| Formula | Space group | System | Theory | Result |
|---|---|---|---|---|
| ordered Hf₀.₅Zr₀.₅O₂ | P-4m2, #115 | - | G0W0 with the Bethe-Salpeter equation (from r2SCAN) | lowest G₀W₀-BSE excitation energy at Q = 0 5.99 eV; calculated exciton binding energy Eb accounted for in the optical band gap 0.49 eV |
| Zn4SnO5 | Pm | - | r2SCAN+rVV10 | cell volume per atom 12.4 Å³ per atom |
| Pd₂V | C2/c, #15 | (001) surface plane | DFT (r2SCAN) | specific surface energy 1.63 J m-2 |
| V₂CrO₆ | Pc, #7 | - | r2SCAN+U | formation enthalpy -2.37 eV per atom |
| Re₈Ca₄SrBa₃O₂₄ | Pm, #6 | - | hybrid DFT (HSE06) | calculated Eg 1.49 eV |
| Ca3MgTcO6 | R-3c | - | DFT (r2SCAN) | modulus of elasticity in shear 67 GPa; modulus of elasticity in tension 170 GPa |
| FeOBr | P3m1, #156 | - | r2SCAN+U+rVV10 | cell volume per atom 16.7 Å³ per atom |
| Ni₄Co₃B₃ | P6₃mc, #186 | (0001) surface plane | DFT (PBEsol) | specific surface energy 2.75 J m-2 |